Calculated properties

hexagonal ordered Ge0.5Si0.5 (#187) (carriers: holes) was studied in a model fitted to full electron-phonon transport (PBEsol, on bands fitted to HSE06's, with spin-orbit coupling), where its best power factor with holes, as a mean over directions, by a model fitted to full matrix elements equals 41 μW/(cm K²).
SnCoNb half-Heusler (carriers: holes) was studied in a model fitted to full electron-phonon transport (PBEsol, on bands fitted to HSE06's, with spin-orbit coupling), where its best power factor with holes, as a mean over directions, by a model fitted to full matrix elements equals 56 μW/(cm K²).
PtSiS (P213) (carriers: both) was studied in a model fitted to full electron-phonon transport (PBEsol, on bands fitted to HSE06's, with spin-orbit coupling), where its best power factor with holes, as a mean over directions, by a model fitted to full matrix elements equals 74 μW/(cm K²).
Within a model fitted to full electron-phonon transport (PBEsol, on bands fitted to HSE06's, with spin-orbit coupling), NaBaHgBi (F-43m) (carriers: holes) (remark: not converged) is found to have a best power factor with holes, as a mean over directions, by a model fitted to full matrix elements of 78 μW/(cm K²).